First-principles data

| Compound | Symmetry | Case | Theory | Remark | Result |
|---|---|---|---|---|---|
| Ru (0001), bare | - | reaction Ru(tmm)(CO)3 → C7H5O3Ru* + H* (by C-H scission; Ru(tmm)(CO)3 = tricarbonyl(trimethylenemethane)ruthenium) at a full inhibitor layer of butanal (bound by butanal → C4H7O* + ½ H2; 3.8 per nm²), cell footprint 1.57 nm² | r2SCAN+rVV10 | not checked against measurements; the inhibitors move aside, over an unknown barrier | transition-state energy (relative to the separated reactants) 0.52 eV; activation barrier (from the adsorbed state) 1.13 eV; shift of the transition-state energy by the inhibitor (inhibited less uninhibited surface, each at its best site) 4.15 eV; reaction energy (from the separated reactants to the adsorbed products) -0.15 eV |
| amorphous In-Ga oxide (In:Ga = 1:2) | - | Ga atom (bonded to 6 O; 3.62 Å from the defect) at an O vacancy holding two H (charge +2; as one H on metal and a hydroxyl; the missing O was bonded to 4 Ga; nearest metals Ga at 1.8 Å, Ga at 2.0 Å, Ga at 2.2 Å, Ga at 2.2 Å and Ga at 3.3 Å) | LAK on r2SCAN geometries | such values missed their lab check; a learned potential made the glass | quadrupole coupling C_Q of ⁷¹Ga -27.7 MHz |
| antipolar orthorhombic (Pbca) Hf0.5Zr0.5O2 with Cr on 6.25% of the cation sites and compensating vacancies on 1.56% of the O sites | - | stress-free, one quasi-random Hf15Zr15Cr2O63 cell | HSE06 on r2SCAN+rVV10 geometries | not checked against measurements | computed band gap (counting any defect levels) 4.48 eV |
| reaction AlCpI* → Al(Cp)* + I* on Al/Ni-terminated NiAl(110) | - | - | rev-vdW-DF2 | this method missed its lab check; no saddle was found on the path | energy of the proposed path's top above the adsorbed reactant 0.00 eV |
| amorphous indium gallium zinc oxide with an atomic ratio of In:Ga:Zn = 5:1:3 | - | O atom (bonded to 2 In and 2 Zn; 3.20 Å from the defect) at interstitial H (charge -1; as a hydroxyl; nearest metals Zn at 2.6 Å, In at 2.6 Å, Zn at 3.0 Å, In at 3.0 Å and In at 3.2 Å) | HSE06 on r2SCAN geometries | such values missed their lab check; a learned potential made the glass; it may ionize in a larger cell; metals trap two of the electrons, and in HSE06 such forms are almost never as stable as charge +1; includes a lasting rearrangement of the glass | quadrupole coupling C_Q of ¹⁷O 1.98 MHz |
| gas-phase dissociative ionization e⁻ + GaF3(thf) → GaF2(thf)⁺ + F + 2 e⁻ | - | thf: tetrahydrofuran | ωB97M-V//ωB97X-D3(BJ) | not checked against measurements | thermochemical threshold energy at 0 K 12.34 eV |
| polar orthorhombic (Pca21) HfO₂ with Ba on 3.12% of the cation sites and compensating vacancies on 1.56% of the O sites | - | (111) film biaxially strained by 0%, one Hf₃₁BaO₆₃ SQS, P reversal in 32 f.u., lowest path found, path unconstrained | HSE06 on r2SCAN+rVV10 geometries | - | computed band gap (at the transition state) 5.67 eV |
| (0001) face of low quartz (α-SiO₂), terminated by geminal silanols at 9.7 per nm² | - | C atom (in C11H25HfN3; bonded to 3 H and N; 3.0 Å above the adsorbate-free surface's top heavy atom; one of 5 alike) of reacted HfCp(NMe2)3 (turned into C11H25HfN3 (with H2 from the slab, on O)), at a coverage of 0.70/nm² | r2SCAN ΔSCF on r2SCAN+rVV10 geometries | its lab check passed, but had no case like this; other products may be lower | core-level C 1s binding energy (from the vacuum level of the adsorbate-free surface, calibrated to one measured line) 291.83 eV |
| dissociative electron capture by Ga(NH₂) to form Ga + NH₂⁻ in the gas phase | - | - | PBE0-D3(BJ)//ωB97X-D3(BJ) | not checked against measurements | thermochemical threshold energy at 0 K 3.04 eV |
| single fluorine atom on the (0001) face of cobalt | - | - | r2SCAN+rVV10 | this method missed its lab check on barriers | hopping diffusion barrier in the easiest direction 0.290 eV |
| gas-phase reaction Ga(tBu)3 + HF → Ga(tBu)2F + isobutane | - | - | ωB97M(2)//PBE0-D3(BJ) | not checked against measurements; the barrier from the reactants' complex may be much higher | activation enthalpy at 298 K (one step, from separated reactants) 11.8 kJ/mol |
| bixbyite In2O3 | Ia-3 | interstitial Fe | DFT-HSE06 | this charge state isn't settled | distance from the Fe atom to its nearest neighbour, O (charge +3) 1.93 Å; distance from the Fe atom to its nearest neighbour, O (charge +2) 1.97 Å |
| the Σ41 (540)[001] symmetric tilt grain boundary in bcc W | - | - | DFT-r2SCAN | this method missed its lab check | grain boundary energy 1.947 J/m²; excess volume per area 0.15 Å |
| aminated (001) surface of monoclinic HfO₂ with 3.8 bridging NH₂ and 3.8 bridging OH groups per nm² | - | Br atom (bonded to Hf of the surface; accepting an H bond from N, accepting 2 H bonds from O) of reacted HBr (split into Br (on Hf) and H (on O)), at a coverage of 0.95/nm² | r2SCAN ΔSCF on r2SCAN+rVV10 geometries | its lab check passed, but had no case like this; the surface is metastable, as it has a lower form; other products may be lower | core-level Br 3d5/2 binding energy (from the vacuum level of the adsorbate-free surface, calibrated to one measured line) 72.84 eV |
| gaseous AlMe2(SMe) | - | - | PBE0-D3(BJ) | - | dipole moment 1.70 D; HOMO energy -6.86 eV; computed HOMO-LUMO gap 6.35 eV; zero-point energy 289.2 kJ/mol; standard entropy at 298 K 412 J/(mol K); harmonic wavenumber of the strongest infrared band 742 cm-1 |
| wurtzite AlN with In on 8.33% of the cation sites | - | (0001) film at -2% biaxial strain, one quasi-random Al44In4N48 cell | HSE06 on r2SCAN+rVV10 geometries | this method missed its lab check | computed band gap (counting any defect levels) 5.02 eV |